Calculated properties

* IrH(PF3)4 adsorbed on Si-terminated IrSi(011) (axes b < a < c): rev-vdW-DF2 smallest bond length between Ir of the adsorbate and Si of the surface 2.55 Å, smallest bond length between P of the adsorbate and Si of the surface 2.30 Å, longest Ir-P bond length in the adsorbate 2.44 Å, longest F-P bond length in the adsorbate 1.75 Å, d_Ir–H of the adsorbed species 1.63 Å